First-principles data

Crystal & Space group & Case & Theory & Remark & Result \\
\hline
Mn-decorated Σ5 (210)[001] symmetric tilt grain boundary in bcc Mo & - & Mo-site substitution, solute areal density 1.13 nm⁻² & r2SCAN + Landauer transport & this method missed its lab check on pure metals' clean boundaries; what a magnetic solute adds depends strongly on the functional; the functionals differ on the solute's moment; may not be converged & spin-resolved specific resistance (spin up) 1.85 fΩ m²; spin-down specific resistance 1.82 fΩ m² \\
amorphous form of InGaZnO₄ & - & O atom (neighbours Zn at 1.97 Å (which has 2 O), Zn at 2.01 Å (4 O), In at 2.20 Å (6 O), In at 2.23 Å (6 O); 2.42 Å from the defect) at an O vacancy holding one H (charge -1; as H on metal; the missing O was bonded to 1 Ga and 2 Zn; nearest metals Ga at 1.7 Å, Zn at 1.9 Å, Zn at 2.1 Å, Ga at 3.2 Å and Ga at 3.6 Å) & LAK on r2SCAN geometries & such values missed their lab check; a learned potential made the glass; it may ionize in a larger cell; metals trap two of the electrons, and in HSE06 such forms are almost never as stable as charge +1 & electric quadrupole coupling constant C_Q of the O-17 nucleus 2.88 MHz; asymmetry parameter η of the electric field gradient tensor 0.31 \\
F on O's site in amorphous Ga-Zn oxide (Ga:Zn = 1:5) & - & at an O site originally bonded to Ga at 1.81 Å, Zn at 1.86 Å, Zn at 1.92 Å, Fermi level at the conduction band minimum, against ½F2 and ½O2 & DFT-HSE06 & a learned potential made the glass; not checked against measurements; one site in one model; the ion has left its site, so it's more like an interstitial near a neutral vacancy & E_form, charge state -1 -0.12 eV \\
the gas-phase dissociation W(CO)4(PF3) → W(CO)4 + PF3 & - & - & B2GP-PLYP-D3(BJ)//ωB97X-D3(BJ) & not checked against measurements & bond dissociation energy at 0 K 1.93 eV \\
gas-phase ion-pair process e⁻ + AlH(NH₂) → AlH⁺ + NH₂⁻ + e⁻ & - & - & CCSD(T)//ωB97X-D3(BJ) & not checked against measurements & thermodynamic threshold (T = 0 K) 10.62 eV \\
wurtzite-structure ZnO with 16.7% of its cation sites occupied by Mg & - & (0001) film, biaxial strain ε = -3%, one Zn₄₀Mg₈O₄₈ quasirandom cell, no domain walls & DFT-r2SCAN & the same calculation in r2SCAN+rVV10 missed its lab check & effective piezoelectric coefficient d33,f of a clamped film along the film normal 3.49 pm/V \\
Al3 Sc1 & Pm3̄m & scandium-site cobalt & DFT-r2SCAN & not checked against measurements & dissolution energy of Co with elemental bulk Co and Sc as reference states 2.59 eV \\
INT2 for aqueous H₂SO₄-assisted Si–N hydrolysis of the Si3N4 model cluster Si(OH)₃-N(SiH₃)₂ & - & 3 further explicit waters, etchant at 1 mol/L, its parts already together, associative path; at this point: adduct & ωB97M-V/SMD//B3LYP-D4 & - & Wiberg bond index of the Si–N bond to the leaving group 0.37; IAO charge on the central Si atom 1.85 e; IAO-derived partial atomic charge on the N being displaced -1.10 e \\